Formula; System; Theory; Remark; Arrhenius activation energy referenced to the adsorbed state at 250 °C [eV]; lg(k/s⁻¹) for the reaction starting from the adsorbed state, 250 °C; log10 k_r (reverse reaction, k_r in s⁻¹) at 250 °C; log10 of the reaction probability per surface collision at 250 °C
amorphous Si3N4 with 4.3 NH2 and 4.3 NH per nm²; "reaction N-H* + Hf(NMe2)4 → N-Hf(NMe2)3* + HNMe2 (Hf(NMe2)4 = tetrakis(dimethylamido)hafnium) at a full inhibitor layer of CF3COOH (bound by CF3COOH + NH2* → C2O2F3* + NH3; 3.4 per nm²), less one molecule per cell,, 1.16 nm² cell, gas at 10 Pa"; transition-state theory on optB88-vdW//r2SCAN+rVV10; "not checked against measurements; its edge-sharing tetrahedra may be unusually reactive; one patch of a glass that a learned potential made; the slab has a lower form; with estimated vibrations"; 0.71; 2.5; 12.2; -7.5